rutile-type TiO2(101)–Zn(0001) interface by r2SCAN+rVV10 (remark: this method failed a lab check: a work of adhesion's change between two substrates) → work of separation (WoS) 0.670 J m⁻², interfacial work of adhesion (bounded above by 2γ of the metal) 0.669 J m⁻², Young's contact angle 80.8 °
LiC9 [P6/mmm], partner: Mg(0001) by a learned potential, on a structure that it relaxed and DFT didn't → interfacial work of adhesion to (0001)-oriented magnesium, with both relaxation and energies from an ML potential rather than DFT 0.51 J m⁻², MLIP wetting ratio with Mg(0001) (MLIP-relaxed structure, no DFT relaxation) 0.40
cubic NaCl(100)/tetragonal AgAlS2(110) interface by r2SCAN+rVV10 with HSE06 band edges → valence band lineup (NaCl measured from AgAlS2) -2.81 eV, conduction band lineup (NaCl measured from AgAlS2) 0.679 eV
MgV3Si2O8 [R-3m] by r²SCAN → formation energy -2.72 eV per atom
Al2CO [Pna2_1] by r2SCAN+rVV10 → V/N 11.1 Å³ per atom
cubic SrF2(110)/tetragonal ZnSnP2(110) interface by r2SCAN+rVV10 with HSE06 band edges → valence band lineup (SrF2 measured from ZnSnP2) -5.10 eV, conduction band lineup (SrF2 measured from ZnSnP2) 2.25 eV
NaPaN2 [R-3m] by HSE → theoretical min. direct gap 3.83 eV
β-Al0.25In0.25Ga1.5O3/β-Al1.5In0.25Ga0.25O3 on β-Al0.25In0.25Ga1.5O3(010) by a dielectric-dependent hybrid + SOC (remark: this method failed a lab check: barrier for holes) → valence band lineup (β-Al0.25In0.25Ga1.5O3 measured from β-Al1.5In0.25Ga0.25O3) 0.196 eV
Ir(001) on Al2O3(100) (β-gallia structure) by r2SCAN+rVV10 (remark: this method failed a lab check: a work of adhesion's change between two substrates) → work of separation (WoS) 0.820 J m⁻², interfacial work of adhesion (bounded above by 2γ of the metal) 0.823 J m⁻², Young's contact angle 140 °
Zr3P [I-4], (301) slab by r²SCAN → surface energy γ 1.86 J m⁻²
HfNi4Be2Si2 [P4/mmm], (113) slab, spin-restricted by r²SCAN → electron work function 4.68 eV
In0.5Al0.1875Ga0.3125As/InxAl1−xAs (x = 0.1875) interface on InP(001) by HSE06 + SOC → conduction band lineup (In0.1875Al0.8125As measured from In0.5Al0.1875Ga0.3125As) 0.581 eV, valence band lineup (In0.5Al0.1875Ga0.3125As measured from In0.1875Al0.8125As) 0.242 eV, theoretical band gap Eg of In0.5Al0.1875Ga0.3125As 0.931 eV, theoretical band gap Eg of In0.1875Al0.8125As 1.75 eV
KxAg1−xNbO3 (x = 0.5)/NaSbO3 interface on SrTiO3(001) by a dielectric-dependent hybrid + SOC (remark: this method failed a lab check: barrier for electrons) → conduction band lineup (NaSbO3 measured from K0.5Ag0.5NbO3) -0.541 eV
HgxCd1−xTe (x = 0.6875)/ZnxCd1−xTe (x = 0.25) interface on Zn0.25Cd0.75Te(001) by HSE06 + SOC → conduction band lineup (Zn0.25Cd0.75Te measured from Hg0.6875Cd0.3125Te) 0.903 eV, valence band lineup (Hg0.6875Cd0.3125Te measured from Zn0.25Cd0.75Te) 0.387 eV, theoretical band gap Eg of Hg0.6875Cd0.3125Te 0.0847 eV, theoretical band gap Eg of Zn0.25Cd0.75Te 1.37 eV
cubic NbIr3(110) grown on tetragonal CuAlS2(101) by r2SCAN+rVV10 → shortest nearest-neighbour distance across the interface 2.26 Å, dipole potential step across the interface 0.00874 eV
tetragonal BiOCl(001) grown on monoclinic PbTi3O7(001) by r2SCAN+rVV10 → work of interfacial separation 0.315 J m⁻², shortest nearest-neighbour distance across the interface 3.01 Å, dipole potential step across the interface 0.103 eV
Pmc21 InGaN2(010) [wurtzite (10-10)] on Cm ScAl3N4(010) [wurtzite (11-20)] by r2SCAN+rVV10 → work of interfacial separation 1.86 J m⁻², shortest nearest-neighbour distance across the interface 1.54 Å, dipole potential step across the interface 0.284 eV
Pm-3m LaPb3(100) on Fm-3m CaO(100) by r2SCAN+rVV10 → shortest nearest-neighbour distance across the interface 2.66 Å, dipole potential step across the interface 1.86 eV
Tl2BeIn4F8 [P-4n2] by r2SCAN+rVV10 → magnetization M 0.00 μB/atom
monolayer Sb2Te3 on W(111) by r2SCAN+rVV10 (remark: the sheet didn't stay whole) → rigid work of separation 4.14 J m⁻², height of the monolayer above the substrate surface 1.69 Å, work function Φ of the contact 4.22 eV, vacuum level shift on adding the 2D layer 0.384 eV
cubic Pt(100) grown on cubic TlCl(100) by r2SCAN+rVV10 → shortest nearest-neighbour distance across the interface 2.77 Å, dipole potential step across the interface 1.90 eV
Pb-terminated PbTiO3(100)–Pd(001) interface by r2SCAN+rVV10 → interfacial spacing d 2.29 Å
β-Al0.25In0.25Ga1.5O3/β-AlIn0.5Ga0.5O3 on β-AlIn0.5Ga0.5O3(010) by a dielectric-dependent hybrid + SOC → conduction band lineup (β-AlIn0.5Ga0.5O3 measured from β-Al0.25In0.25Ga1.5O3) 0.0900 eV, theoretical band gap Eg of β-Al0.25In0.25Ga1.5O3 4.94 eV, theoretical band gap Eg of β-AlIn0.5Ga0.5O3 5.14 eV
TlInO2(OH)2 [Pm] by r²SCAN → calculated density 7.51 g cm⁻³, energy above the convex hull of competing phases 13 meV per atom, energy of cohesion 3.79 eV per atom